First-principles data

When cubic CdPdNiIn (F-43m) is calculated with HSEsol, the density of states within about 0.2 eV of the Fermi level is 0.334 states/eV per atom and the mean Fermi velocity is 10.73 10⁵ m/s.